First-principles data

compound, symmetry, system, theory, result
Ba2PdAg3Sb4 (barium palladium silver antimonide), P-4m2, "cadmium atom occupying a silver lattice site (4-fold site), 1 in 12", rev-vdW-DF2, density of states within about 0.4 eV of the Fermi level 0.402 states/eV per atom
In2GaAlN2P2, P1, -, DFT-r2SCAN, formation energy -0.34 eV/atom